Computed values

| Crystal | Space group | Case | Theory | Remark | Formation energy per atom [eV/atom] |
|---|---|---|---|---|---|
| Hf₃CN₂ | C2/m | C2/m order with 44% unlike pairs | PBE | - | -1.56 |
| ScGe₂TaO₆ | Fm-3m | - | PW91 | - | -2.03 |
| CuPb₂Tl₂O₆ | I4/mmm | - | r2SCAN | doubtful: it includes the strain energy of another functional's geometry | -0.84 |
| PtAlMo₆ | Pm-3 | - | PBEsol | - | -0.20 |